DFT-HSE06 run on Ca3LaZn8 [P3], neutral vacancy on the Zn sublattice (site 1 of 4), 36-atom cell, chemical potentials of the pure elements (remark: doubtful: it includes the strain energy of another functional's geometry) finished: formation energy E_f = 1.53 eV
rMS-RPBEl run on Bi2O3 [Pbcn], neutral He interstitial, 40-atom supercell, Bi-rich conditions (remark: doubtful: it includes the strain energy of another functional's geometry) finished: formation energy E_f = 0.99 eV
r2SCAN+D3(BJ) run on GaAl6P6As [R3m], neutral Al vacancy (site 3 of 6), 42-atom cell, from the pure elements finished: formation energy E_f = 5.49 eV
MACE-MPA-0 (machine-learned potential) run on SrGe2As2, neutral As vacancy in a sheet, 35-atom cell, from the pure elements finished: formation energy E_f = 1.66 eV
r2SCAN+SOC run on Nb5Mo5Si6 [P1], neutral vacancy on the Si sublattice (site 4 of 5), 32-atom cell, chemical potentials of the pure elements (remark: doubtful: it includes the strain energy of another functional's geometry) finished: formation energy E_f = 3.68 eV
PET-OMat-S (machine-learned potential) run on In2BAs3 [P3m1], neutral vacancy on the B sublattice (site 2 of 2), 48-atom cell, chemical potentials of the pure elements finished: formation energy E_f = -0.96 eV
DFT-HSE06 run on MgAu6In [P-6m2], neutral vacancy on the Au sublattice (site 2 of 2), 24-atom cell, chemical potentials of the pure elements (remark: doubtful: it includes the strain energy of another functional's geometry) finished: formation energy E_f = 0.53 eV
optB88-vdW run on HfSnS2Te2 [P-3m1], neutral Sn-on-Hf antisite, 24-atom cell, from the pure elements finished: formation energy E_f = 3.16 eV
r2SCAN+D3(BJ) run on Ga3NP2 [Imm2], neutral vacancy on the Ga sublattice (next to 1 N), 30-atom cell, chemical potentials of the pure elements finished: formation energy E_f = 4.42 eV
DFT-PBEsol run on InGeI3 [Cmcm], neutral vacancy on the I sublattice (site 2 of 2), 30-atom cell, chemical potentials of the pure elements (remark: doubtful) finished: formation energy E_f = 2.45 eV
TM run on Nb3CN2 [P-6m2], neutral vacancy on the Nb sublattice (site 3 of 3), 48-atom cell, chemical potentials of the pure elements (remark: doubtful: it includes the strain energy of another functional's geometry) finished: formation energy E_f = 4.53 eV
DFT-HSE06 run on PtPd5As [P4/mmm], neutral As-on-Pd antisite defect (12-fold site), 28-atom cell, chemical potentials of the pure elements (remark: doubtful: it includes the strain energy of another functional's geometry) finished: formation energy E_f = -0.25 eV
DFT-r2SCAN run on PbNbO3 [Pm-3m], neutral Nb vacancy, 40-atom cell, from the pure elements finished: formation energy E_f = 1.52 eV
DFT-PBEsol run on Rb5AuO2Po [P4/mmm], neutral vacancy on the Po sublattice, 36-atom cell, chemical potentials of the pure elements finished: formation energy E_f = 3.18 eV
rVV10 run on AuInTe2 [Pbcn], neutral Te-on-Au antisite, 32-atom cell, from the pure elements (remark: doubtful) finished: formation energy E_f = 0.56 eV
SevenNet-l3i5 (machine-learned potential) run on In4GaAl2As7 [P1], neutral Al-on-As antisite defect (site 7 of 7), 28-atom cell, chemical potentials of the pure elements finished: formation energy E_f = 2.21 eV